r²SCAN+rVV10 predicts that initially bare α-quartz SiO2(0001), closed by siloxane bridges, after replacing 3.5 O per nm² by S (periodic surface cell, 1.44 nm² in area) (remark: from a provisional projection) has a mean ICOHP per S-Si bond, added S with 2 Si neighbors of -7.05 eV and an average S–Si ICOBI of added S atoms coordinated to 2 Si of 0.90.
r²SCAN+rVV10 predicts that the reconstructed C54 TiSi2(001) slab with 7.7 S per nm² adsorbed (periodic surface cell, 1.57 nm² in area) (remark: a rebuilt layer, which a real surface needn't reach; from a provisional projection) has a S–Si ICOHP averaged over added S coordinated to 2 Si and 1 Ti of -5.30 eV, an ICOBI S–Si bond order averaged over added S with 2 Si and 1 Ti neighbors of 0.73, a mean S–Ti bond ICOHP for added S coordinated by 2 Si and 1 Ti atoms of -1.87 eV and an avg. S–Ti ICOBI, added S coordinated by 2 Si and 1 Ti atoms of 0.39.